DFT results

[transition-state theory on r²SCAN+rVV10] amorphous SiO2 surface with an OH density of 4.1 nm⁻², reaction C5H13O2Si* + H2O → C5H14O3Si + H* at a full inhibitor layer of trimethoxy(propyl)silane (bound by Si(nPr)(OMe)3 + H* → SiC5H13O2* + CH4O; 2.8 per nm²), lateral cell area 1.45 nm², under 10 Pa of gas (remark: this method missed its lab check on layers' densities and losses; one patch of a glass that a learned potential made; the slab has a lower form): Arrhenius activation energy of the reaction from the adsorbed state (250 °C) = 1.28 eV, log10 of the prefactor of the reaction from the adsorbed state in s⁻¹ (250 °C) = 11.4, log10 of the rate constant of the reaction from the adsorbed state in s⁻¹ (250 °C) = -0.9, log10 of the reverse rate constant in s⁻¹ (250 °C) = 4.5, log10 of the reaction probability per collision (250 °C) = -13.5